We ran PBEsol+SOC on CoNiSnSi (space group P4mm) (remark: doubtful) and found that its D(E) averaged from about 0.2 eV below to about 0.2 eV above EF is 0.534 states/eV per atom.

We ran PBE+D4 on a two-dimensional structure of Sb2S3 (-0.8% uniaxial strain along a shortest lattice vector) and found that its E_strain is 0.400 meV/atom and its uniaxial stress (tension positive) is -0.616 N/m.